At the r2SCAN+D3(BJ) level, laitakarite (Bi$_{4}$Se$_{3}$) (R$\bar{3}$m, No. 166) (-4.5% uniaxial strain along [1-100], other dimensions held) (remark: without LO-TO splitting) shows a top optical phonon of 176 cm⁻¹.